DFT results

crystal  space group  system  functional  CBM effective mass [m₀]
YTaO₄ (yttrium tantalate)  #36  ε_[001] = +1.5%, uniaxial  GGA-PBEsol  1.57